Computed values

the reaction CH3C(C)CCH* → CH3CC* + CHC* on Ru(0001) was studied in r²SCAN+rVV10//rev-vdW-DF2 (remark: the same calculation in rev-vdW-DF2 missed its lab check), where its barrier height from the adsorbed reactant to the transition state equals 1.25 eV.